Calculated properties

At the SevenNet-l3i5 (machine-learned potential) level, Ge1 Pt4 Si3 in No. 11 (at a pressure of 10 GPa) shows an average volume per atom of 14.5 Å³ per atom.